[DFT-r2SCAN] Hf₄FeRh₃ (P4/mmm): C11 = 219 GPa, C12 = 163 GPa, C13 = 128 GPa, C33 = 278 GPa, C44 = 56.9 GPa, C66 = 60.1 GPa
[r2SCAN+rVV10] C₁₀H₁₈FN₇STe (P1̄): Te 5s orbital occupancy per atom = 1.7, DOS-weighted average of E − E_VBM over occupied Te 5s states = -9.04 eV, Te 5p orbital occupancy per atom = 2.9, DOS-weighted average of E − E_VBM over occupied Te 5p states = -2.32 eV, S 3p orbital occupancy per atom = 2.7, DOS-weighted average of E − E_VBM over occupied S 3p states = -5.74 eV